| compound | symmetry | case | method | remark | substitution energy [eV] |
|---|---|---|---|---|---|
| monoclinic Mo₅Ta₆W | C2/m, monoclinic | Hf_Mo center (site 3 of 3), sublattice concentration 1/10 | optPBE-vdW | doubtful: it includes the strain energy of another functional's geometry | 0.9 |